DFT results

Sb substituting for Si at the coincidence interface of tetragonal MoSi2(110) with Ru(0001), one solute atom per 1.24 nm², matched at 7:19 surface cells, rotated by 4.2°, Ru strained by 1.6% and 1.3% | r2SCAN (remark: not checked against measurements; an idealized interface, with no sites tried inside the Ru; the conductor would break within itself first) | free-surface segregation energy from a substitutional site in bulk MoSi2 (negative if bound) (solute on the Ru fracture surface) -3.08 eV
As substituting for Si at the coincidence interface of tetragonal MoSi2(110) with N-terminated wurtzite AlN(000-1), one solute atom per 0.71 nm², matched at 4:9 surface cells, rotated by 0.1°, AlN strained by -2.8% and -3.1% | r2SCAN (remark: not checked against measurements; an idealized interface, with no sites tried inside the AlN; the conductor would break within itself first; the fracture surfaces are metastable; includes a transfer of charge that parted faces wouldn't have) | free-surface segregation energy from a substitutional site in bulk MoSi2 (negative if bound) (solute on the AlN fracture surface) -3.45 eV